Simulation summary

monoclinic V-Ag-Au compound VAgAu (No. 8), (1,1) superlattice
functional: PET-OMAD-S (machine-learned potential)
V/N: 15.6 Å3/atom

tetragonal Sr₂CdNBi (No. 123)
functional: r²SCAN
density of states within about 0.4 eV of the Fermi energy: 0.164 states/eV per atom

Gd2MoO2 (I4/mmm)
functional: r²SCAN
density of states within about 0.4 eV of the Fermi energy: 0.322 states/eV per atom
spin polarisation in the vicinity of the Fermi level: -39.83 %
largest on-site spin moment: 6.779 μ_B

tetragonal ordered Ta₀.₅Nb₀.₅Mo₃ (No. 123), (2,2) superlattice
functional: MACE-MPA-0 (machine-learned potential)
enthalpy of formation: -0.09 eV atom⁻¹